Computed values

r2SCAN meta-GGA gives tristrontium aluminate in No. 155 a formation energy per atom of -3.2 eV atom⁻¹. Experiment gives Sr3Al2O6 (Pa-3) a formation enthalpy of -844.79 kcal/mol (298 K).